Simulation summary

DFT (r2SCAN) run on Na2GeIrO6 (space group R3) finished: net moment = 0.0 μB/atom